We ran r²SCAN+U on BaCu3Rh4O12 (space group Im-3) and found that its electrons per atom (filled shells, Ba 5p) is 5.8, its band centre from the Fermi level (filled shells, Ba 5p) is -10.68 eV, its electrons per atom (filled shells, Cu 3d) is 9.2, its band centre from the Fermi level (filled shells, Cu 3d) is -3.63 eV, its electrons per atom (filled shells, Rh 4d) is 7.0 and its band centre from the Fermi level (filled shells, Rh 4d) is -3.36 eV.